Simulation summary

crystal & space group & system & theory & remark & pair binding energy for $\mathrm{C_{O}}^{6+}$ + $\mathrm{Ta_{Hf}}^{+}$ -> ($\mathrm{C_{O}}$–$\mathrm{Ta_{Hf}}$)$^{7+}$ (isolated defects minus complex) [eV] \\
\hline
monoclinic HfO2 & P21/c & C on O's site next to Ta on Hf's site & HSE & C_O–Ta_Hf(+7) may not be converged; the host may rearrange around C_O(+6); C_O(+6) may not be converged & -1.99 \\